DFT results

1. trigonal ordered ZnSe0.5Te0.5 (space group P3m1): PET-OMat-S (machine-learned potential) C44 18.88 GPa, VRH Poisson's ratio 0.291, polycrystalline longitudinal sound velocity 3.817 km/s, aggregate shear-wave velocity VS 2.072 km/s, θD^el 230.6 K
2. rhombohedral ordered Mg0.5Hg0.5S (space group R3m): PET-MAD-S 1.6 (machine-learned potential) C44 14.89 GPa, VRH Poisson's ratio 0.369, polycrystalline longitudinal sound velocity 3.968 km/s, aggregate shear-wave velocity VS 1.806 km/s, θD^el 209.1 K